Simulation summary

Within DFT-PBEsol, Zr<sub>2</sub>GeSiO<sub>8</sub> in No. 115 is found to have a formation energy per atom of -2.77 eV atom⁻¹.